Computed values

| compound | system | theory | remark | segregation energy from a substitutional site in bulk Mo (negative if bound) [eV] |
|---|---|---|---|---|
| Be solute at the Σ5(310)[001] STGB in bcc Mo | substituting on the most compressed Mo site, one solute atom per 0.78 nm² | r2SCAN | this method missed its lab check | 0.06 |